Computed values

YbPb3, (111)-oriented slab, about 8 Å thick by PBEsol => workfunction 3.73 eV
Hf4SnGe(1 0 1) surface (P4/mcc, no. 124), 8.4 Å film by r²SCAN => surface energy 1.81 J m⁻²
WB (C2/c), Pt substituting for W, 1 in 14 by PBEsol => N(E) within ~0.4 eV of EF 0.377 states/eV per atom
Cd3Zn2SeTe4 (I-4m2), (100) surface, 4.4 Å film by HSE06 => mean nearest-neighbour distance 2.623 Å, height difference between the highest and lowest nuclei in the film 2.997 Å, minimum distance between any two atoms 2.376 Å
SrNi2P2(1 0 0) surface (I4/mmm, no. 139), 11.7 Å film by PBEsol => workfunction 3.77 eV
NbCoP(0 1 0) surface (Pnma, no. 62), 7.1 Å film by HSE06 => E_vac − E_VBM 4.41 eV
La5Ag2In (I4/mcm, no. 140), neutral Va(In) center, 32-atom cell, from the pure elements by HSE06 (remark: doubtful: it includes the strain energy of another functional's geometry) => formation energy E_f 2.49 eV
LaRu2Ge2 (I4/mmm), (100) surface, 8.5 Å film by LDA => N(E) within ~0.2 eV of EF 0.910 states/eV per atom